Simulation summary

| compound | case | theory | remark | result |
|---|---|---|---|---|
| TiHCl3 adsorbed on an aluminum-terminated γ-TiAl(110) slab | - | rev-vdW-DF2 | - | minimum Ti-Ti bond length between adsorbate and surface 2.72 Å; minimum bond length from adsorbed-species titanium to surface aluminum 2.80 Å; minimum bond length from adsorbed-species chlorine to surface aluminum 2.33 Å; minimum bond length from adsorbed-species hydrogen to surface aluminum 1.73 Å; longest intra-adsorbate Ti-Cl bond length 2.48 Å; adsorbate Ti–H bond length 1.85 Å |
| polar orthorhombic (Pca21) Hf0.5Zr0.5O2 with B on 6.25% of the cation sites and compensating vacancies on 1.56% of the O sites | σ = 0, Hf15Zr15B2O63 SQS (one configuration), monodomain, direction 1 = longest axis, direction 3 = +P defined from the fluorite structure | r2SCAN meta-GGA | not checked against measurements | piezoelectric tensor element e33 -1.16 C m⁻²; piezoelectric tensor element e31 -1.30 C m⁻²; piezoelectric tensor element e32 -1.21 C m⁻²; piezoelectric tensor element e15 -0.11 C m⁻²; piezoelectric tensor element e24 0.56 C m⁻² |